DFT results

We ran r²SCAN with HSE06 band edges on Al<sub>Sn</sub> in TiSnO<sub>4</sub> [I4<sub>1</sub>md, no. 109] (in the growth that favours it most) and found that its E<sub>f</sub>(q = 0, E<sub>F</sub> = E<sub>VBM</sub>) is 1.75 eV and its E<sub>f</sub>(q = -1, E<sub>F</sub> = E<sub>VBM</sub>) is 2.44 eV. When K<sub>2</sub>HgF<sub>5</sub> [C2/c, no. 15] is calculated with DFT (r2SCAN), the EFG V<sub>zz</sub> (Hg) is -14.0 ×10²¹ V/m² and the mercury electric field gradient (EFG) asymmetry parameter is 0.74. We ran DFT (r2SCAN) on LaNb4S8 [C2/m] and found that its enthalpy of formation is -1.47 eV atom⁻¹. We ran HSE06 + spin-orbit coupling on Pt<sub>4</sub>SeS<sub>3</sub> [P-4m2, no. 115] and found that its intrinsic electron or hole concentration at 600 K is 9.3e+13 cm⁻³. We ran r²SCAN with HSE06 band edges on Mn<sub>Mo</sub> in Y<sub>6</sub>MoO<sub>12</sub> [R-3, no. 148] (in the growth that favours it most) and found that its E<sub>form</sub> (E<sub>F</sub> at midgap) is 1.67 eV. When Co<sub>2</sub>GaAl [Fm-3m, no. 225] is calculated with r²SCAN + spin-orbit coupling, the m<sub>orb</sub>(Co) for M ∥ c is 0.026 μB and the orbital moment of Co for a-axis magnetisation is 0.034 μB. We ran r²SCAN+rVV10 on Y2P [R-3m] and found that its unscreened plasma frequency is 2.91 eV, its RMS Fermi velocity is 4.06 ×10⁵ m/s, its product of electrical resistivity ρ and carrier mean free path λ is 24.0 ×10⁻¹⁶ Ω m², its ħω_p,min is 1.38 eV, its max. plasma freq. is 3.43 eV and its ρλ product along the best axis is 17.3 ×10⁻¹⁶ Ω m². When Ca<sub>2</sub>IrZn<sub>3</sub>Ga<sub>4</sub> [P-4m2, no. 115] is calculated with DFT (r2SCAN), the EFG V<sub>zz</sub> (Ir) is -13.0 ×10²¹ V/m², the iridium electric field gradient (EFG) asymmetry parameter is 0.00, the magnitude of the Ir quadrupole coupling constant is 256 MHz and the highest zero-field quadrupole resonance frequency of the Ir nuclei is 128 MHz. When CuIn5 [P4/mmm] is calculated with DFT (r2SCAN), the formation energy relative to the convex hull is 92 meV atom⁻¹. We ran hybrid DFT (HSE06) on Rb<sub>8</sub>Br<sub>4</sub>Cl<sub>3</sub> [C2/m, no. 12] and found that its calculated lowest direct bandgap is 0.88 eV. We ran DFT (r2SCAN) on antiperovskite Fe<sub>3</sub>SnC and found that its ħω of the lowest plasmon is 16.38 eV. We ran r²SCAN with HSE06 band edges on Si vacancy in La2Ti2SiO9 [C2/m] and found that its unpaired electron count at charge +4 is 2. We ran DFT (r2SCAN) on Pd<sub>9</sub>PtAu<sub>2</sub> [P4/mmm, no. 123] and found that its EFG V<sub>zz</sub> (Pt) is 1.13 ×10²¹ V/m², its platinum electric field gradient (EFG) asymmetry parameter is 0.00, its EFG V<sub>zz</sub> (Au) is 1.16 ×10²¹ V/m², its gold electric field gradient (EFG) asymmetry parameter is 0.00, its magnitude of the Au quadrupole coupling constant is 15.4 MHz and its highest zero-field quadrupole resonance frequency of the Au nuclei is 7.68 MHz. We ran r²SCAN shifted to the HSE06 gap on RbLiZrS<sub>3</sub> [P2<sub>1</sub>/m, no. 11] and found that its threshold energy for direct absorption of 10 per micrometer is 3.34 eV. We ran r²SCAN+rVV10 on Rb<sub>2</sub>Hg<sub>2</sub>PdBr<sub>8</sub> [C2/m, no. 12] and found that its EFG V<sub>zz</sub> (Hg) is -46.9 ×10²¹ V/m² and its mercury electric field gradient (EFG) asymmetry parameter is 0.30. When FeNi4 [Immm] is calculated with r²SCAN + spin-orbit coupling, the m<sub>orb</sub>(Fe) for M ∥ c is 0.057 μB and the Fe orbital magnetic moment (spin quantization axis along b) is 0.052 μB. When Sr<sub>6</sub>CaMg<sub>2</sub> [C2/m, no. 12] is calculated with DFT (r2SCAN), the unscreened plasma frequency is 1.95 eV, the RMS Fermi velocity is 2.63 ×10⁵ m/s, the product of electrical resistivity ρ and carrier mean free path λ is 37.3 ×10⁻¹⁶ Ω m², the ħω_p,min is 1.63 eV, the max. plasma freq. is 2.23 eV and the ρλ product along the best axis is 29.8 ×10⁻¹⁶ Ω m². We ran DFT (r2SCAN) on a neutral Al vacancy in Heusler Pd2HfAl [Fm-3m] (Al-rich) (remark: ends as Pd on Al's site beside a vacancy of Pd) and found that its formation energy is 1.36 eV. We ran DFT (r2SCAN) on HfNb<sub>3</sub>S<sub>6</sub> [P6<sub>3</sub>22, no. 182] and found that its EFG V<sub>zz</sub> (Hf) is -16.6 ×10²¹ V/m², its hafnium electric field gradient (EFG) asymmetry parameter is 0.19, its magnitude of the Hf quadrupole coupling constant is 1355 MHz, its highest zero-field quadrupole resonance frequency of the Hf nuclei is 289 MHz, its EFG V<sub>zz</sub> (S) is 1.81 ×10²¹ V/m² and its sulfur electric field gradient (EFG) asymmetry parameter is 0.21. We ran r²SCAN + spin-orbit coupling on FeIrAs4 [P2/m] and found that its Fe orbital moment for magnetization along [1 0 0.61] is 0.050 μB, its Ir orbital moment for magnetization along [1 0 0.61] is 0.020 μB and its Fe orbital magnetic moment (spin quantization axis along b) is 0.019 μB. We ran PBE0 on v<sub>Al</sub>-N<sub>O</sub> in rhombohedral LAO (remark: the host may rearrange around N_O–v_Al(+4)) and found that its transition level ε(4+/2+) measured from the VBM is 1.98 eV. We ran DFT (r2SCAN) on the 197Au Mössbauer parameters of CaAu<sub>2</sub>AlSi [I-4m2, no. 119] and found that its quadrupolar splitting for Au is 1.14 mm/s, its EFG V<sub>zz</sub> (Au) is 10.7 ×10²¹ V/m² and its gold electric field gradient (EFG) asymmetry parameter is 0.18. When the 197Au Mössbauer spectrum of C12H16AuNS [P-1] is calculated with r²SCAN+rVV10, the quadrupolar splitting for Au is -8.20 mm/s, the EFG V<sub>zz</sub> (Au) is -76.9 ×10²¹ V/m² and the gold electric field gradient (EFG) asymmetry parameter is 0.19. When the 189Os Mössbauer parameters of Cs<sub>3</sub>NaOs<sub>2</sub>O<sub>9</sub> [P6<sub>3</sub>/mmc, no. 194] is calculated with DFT (r2SCAN), the eQV_zz(Os) is 11.57 mm/s, the EFG V<sub>zz</sub> (Os) is 16.2 ×10²¹ V/m² and the osmium electric field gradient (EFG) asymmetry parameter is 0.06. We ran r²SCAN+rVV10 on Pca21 HfO2(100) on Cmcm CaSO4(010) and found that its interface separation energy is 0.84 J m-2 and its interface dipole potential is 0.68 eV. We ran DFT (r2SCAN) on MnRh<sub>4</sub>AuGa<sub>2</sub> [P4/mmm, no. 123] and found that its EFG V<sub>zz</sub> (Au) is -2.18 ×10²¹ V/m², its gold electric field gradient (EFG) asymmetry parameter is 0.00, its magnitude of the Au quadrupole coupling constant is 28.9 MHz and its highest zero-field quadrupole resonance frequency of the Au nuclei is 14.4 MHz. We ran HSE06 + spin-orbit coupling on negative charge carriers (e⁻) in AsTeSe<sub>3</sub> [P2<sub>1</sub>/m, no. 11] and found that its thermoelectric power at 900 K and a carrier density of 1e+18 cm⁻³ is 6 μV/K and its thermoelectric power at 900 K and a carrier density of 1e+19 cm⁻³ is 6 μV/K. We ran r²SCAN+U on EuZnSi [P6<sub>3</sub>/mmc, no. 194] and found that its Weiss temperature is 5.4 K. When Mg<sub>3</sub>HfFe<sub>8</sub> [R3m, no. 160] is calculated with r²SCAN + spin-orbit coupling, the magnetocrystalline anisotropy K is 0.093 MJ/m³ and the magnetocrystalline anisotropy (MCA) is 0.012 meV per magnetic atom. When Mo<sub>V</sub> in aluminium vanadate [I-4, no. 82] (in the growth that favours it most) is calculated with r²SCAN with HSE06 band edges (remark: further charges may be stable), the E<sub>form</sub> (E<sub>F</sub> at midgap) is 0.68 eV. When MgCr<sub>4</sub>Se<sub>8</sub> [F-43m, no. 216] is calculated with DFT (r2SCAN), the elastic anisotropy (universal index) is 0.43. We ran DFT (r2SCAN) on TiAu4 [I4/m] (remark: The state that began with all its spins parallel has moments of quite other sizes, and lies 13 meV per spin above this order in r2SCAN, which is far less than in the model. So its spins don't follow the model, and none of these values can be relied on) and found that its antiferromagnetic-to-paramagnetic transition temperature is 116 K and its maximum magnon velocity is 73 km/s.